crystal & functional & elastic energy of the magnetic layer and cap [J/m^2] \\
\hline
Ru/Co3/Ru2/Pt2/Pd1 & PBEsol & 1.86 \\
Ir/Co1/Ni3/Co1/Pd1/Zn1 stack under −1.6% strain & PBEsol & 2.41 \\
−0.8%-strained Os/Co3/Cu2 heterostructure & PBEsol & 2.28 \\
+0.5%-strained Pd/Co3/Re5 heterostructure & PBEsol & 2.29 \\
Cu2-capped Co3 on Ir & PBEsol & 2.31 \\
Co2/Re1/Zn1 trilayer on Rh (Zn1 on top) & PBEsol & 1.19 \\
Ir/Co1/Ni3/Co1/Rh1/Zn1 stack under −2.5% strain & PBEsol & 1.97 \\
+0.5%-strained Ru/Co3/Ru1/Ag1 multilayer & PBEsol & 2.04 \\